Computed values

Compound & Symmetry & Theory & Cohesive energy E$_{coh}$ from diffusion quantum Monte Carlo [eV/atom] \\
\hline
Mg$_2$SbSe$_3$Br & P$\bar{3}$m1 & diffusion Monte Carlo on cohesion (with LDA's fixed nodes) & 3.02 \\
Si$_2$O$_3$Se & Ima2 & diffusion Monte Carlo on cohesion (with LDA's fixed nodes) & 5.78 \\
KScO2 & I-42d & diffusion Monte Carlo on cohesion (with LDA's fixed nodes) & 5.48 \\
Cs$_2$SiH$_6$ & Fm$\bar{3}$m & diffusion Monte Carlo on cohesion (with LDA's fixed nodes) & 2.57 \\
BaAl(BO$_3$)F$_2$ & P$\bar{6}$2c & diffusion Monte Carlo on cohesion (with LDA's fixed nodes) & 6.21 \\
MgB7 & Amm2 & diffusion Monte Carlo on cohesion (with LDA's fixed nodes) & 5.48 \\
Cs$_2$C$_2$ & P$\bar{6}$2m & diffusion Monte Carlo on cohesion (with LDA's fixed nodes) & 4.05 \\
KBaSb & F$\bar{4}$3m & diffusion Monte Carlo on cohesion (with LDA's fixed nodes) & 2.87 \\
Be4N2Se & Fd-3m & diffusion Monte Carlo on cohesion (with LDA's fixed nodes) & 4.68 \\
Sr$_3$(AsO$_4$)$_2$ & R$\bar{3}$m & diffusion Monte Carlo on cohesion (with LDA's fixed nodes) & 5.14 \\